DFT results

Formula & Symmetry & Case & Theory & Result \\
\hline
orthorhombic TiO$_2$ & Pbcn, No. 60 & - & r2SCAN, at 300 K & electron effective mass for density of states calculations 2.77 mₑ; density of states effective mass of holes m$_{dh}$ 3.16 mₑ \\
orthorhombic KMnO2 & Cmcm, no. 63 & - & r2SCAN+U, with faces that a learned potential relaxed and DFT didn't & E$_f$ (5 nm NP, from slabs relaxed by MLIP, not DFT) -1.849 eV/atom \\
CaCu3AlSi & P2/m & - & DFT-r2SCAN & computed band gap 0.00 eV \\
CsTe4 & I4/mmm & - & DFT-r2SCAN & V/N 38.7 Å3/atom \\
orthorhombic Ni$_2$Pd$_4$GaSi$_5$ & Pmc2$_1$, No. 26 & - & DFT-r2SCAN & volumetric mass density 7.49 g/cm3; formation energy ΔE$_{cp}$ relative to the most competing phases 35 meV/atom; energy of cohesion 4.83 eV/atom; Fermi-level density of states 0.24 per eV per atom \\
tetragonal KBeVO$_4$ & I$\bar{4}$, No. 82 & (1 1 2) facet & DFT-r2SCAN & surface energy γ 0.60 J/m² \\
rhombohedral Li$_3$Ga$_3$N$_4$ & R3m, No. 160 & - & DFT-r2SCAN & V/N 10.0 Å3/atom \\
hexagonal AgF & P6$_3$/mmc, No. 194 & (20$\bar{2}$1) facet & DFT-r2SCAN & ionisation energy 5.93 eV \\
In2(CN2)3 & C2/m & - & r2SCAN+rVV10 & heat of formation -0.05 eV/atom \\
hexagonal ZrCl$_2$ & P6$_3$/mmc, No. 194 & - & DFT-HSE06 & computed E$_g$ (direct) 2.06 eV \\
tetragonal Cd$_2$GeTe$_4$ & I$\bar{4}$, No. 82 & - & r2SCAN+rVV10 & heat of formation -0.31 eV/atom \\
tetragonal Mg$_3$Pt$_6$HgGa$_2$ & I4/mmm, No. 139 & - & DFT-r2SCAN & bulk modulus 160 GPa \\